1. Hf at the (11-21)[1-100] symmetric tilt grain boundary in hcp Ru, one solute atom per 0.84 nm²: r2SCAN (remark: not checked against measurements; the host has moments that may be an artifact) solute segregation energy at the fracture surface, lowest-energy site of both surfaces, relative to a substitutional site in bulk Ru (negative means attraction to the surface) -1.42 eV